compound & space group & case & theory & result \\
\hline
Ba$_2$Sr$_2$Ti$_3$GeO$_{12}$ & R$\bar{3}$m, rhombohedral & - & r2SCAN meta-GGA & net magnetization 0.00 Bohr magnetons per atom \\
NaPd2BiAs & I4mm & element: Na & PET-MAD, harmonic, on a structure that the potential relaxed and DFT didn't & MLIP-predicted lowest ω$_{opt}$(Γ) (< 0 if imaginary) 25 cm^-1; highest Γ-point phonon frequency without LO-TO splitting (machine-learning potential) 206 cm^-1; lowest cell-doubling zone-boundary phonon frequency (MLIP, imaginary modes shown as negative) -19 cm^-1; imaginary soft-mode frequency from an ML potential (most negative value, 0 if none) -19 cm^-1; upper limit of the phonon spectrum predicted by an ML potential 206 cm^-1 \\
Ba3SbF4 & P4/mmm & - & r²SCAN+rVV10 & computed E$_g$ (direct) 0.73 eV \\
BaZnTh2N4 & P-3m1 & - & r²SCAN+rVV10 & lowest optic-mode frequency ω$_{opt}$,min 18 cm^-1; maximum zone-center phonon frequency with LO-TO splitting 818 cm^-1; total hyperbolic bandwidth 220 cm^-1 \\
Ba$_3$BN$_2$I$_3$ & Pmm2, orthorhombic & - & r2SCAN meta-GGA & enthalpy of formation -1.52 eV/atom \\
Sr$_2$As & R$\bar{3}$m, rhombohedral & - & r2SCAN meta-GGA & electron-phonon resistivity at 300 K 60.2 μΩ cm \\
BaB$_2$P$_4$ & C2, monoclinic & - & r²SCAN+rVV10 & minimum optical phonon frequency at q = 0 91 cm^-1; maximum zone-center phonon frequency with LO-TO splitting 694 cm^-1 \\
defect chalcopyrite ZnGa$_2$Se$_4$ & I$\bar{4}$, tetragonal & temperature: 300, bands: hse06, carriers: holes, doping: 19 & phonons at Γ and the response to a field (r²SCAN) & static permittivity entered in the AMSET transport calculation 9.8; effective energy of the polar optical phonons 29 meV \\